Simulation summary

crystal	space group	case	method	remark	result
cubic aluminium (Al)	Fm-3m	He interstitial at the 60° 1/2⟨110⟩ dislocation, Burgers vector 1/2⟨110⟩, line along ⟨110⟩, glide plane (111), one defect per 8.5 Å of line	PBEsol	-	He nearest-neighbour distance in bulk 2.21 angstrom; Löwdin atomic charge on He (bulk) 0.14 e
a shorted capacitor of wurtzite Al0.67Sc0.33N (0001) between Mo(110) electrodes	-	10 cation planes thick, ordered alloy with zigzag chains of the rarer cation, bcc Mo strained to fit the film, abrupt single-domain model	r²SCAN+rVV10	not checked against measurements	through-thickness electric field in the film (positive along P, negative against it) 1.8 MV/cm